PET-OMat-S (machine-learned potential) gives La2P (Pnnm) a formation energy of -0.97 eV per atom.
PET-OMat-S+D3(BJ) (machine-learned potential) predicts that FeRu3Ga12 (Amm2) has a formation energy of -0.31 eV per atom.
r2SCAN+SOC gives AuGa3Mg3Pt2 (P-62m) (remark: doubtful) a DOS within ~0.2 eV of E_F of 0.329 states/eV per atom.
PBEsol predicts that STe4Zn5 (I-4) (remark: without LO-TO splitting) has a highest Γ-point phonon frequency of 286 cm⁻¹.
LDA predicts that CdPbSn2Te4 (P2/m) (-2.4% uniaxial strain along [001]) has a V/N of 29.8 Å³/atom.
r2SCAN+SOC gives Pt2Ta (Cmcm) a DOS within ~0.2 eV of E_F of 0.347 states/eV per atom.
LDA predicts that Ga3InP2Sb2 (R3m) has a formation energy of -0.15 eV per atom.
r2SCAN gives Al5InN3P3 (P3m1) a V/N of 16.0 Å³/atom.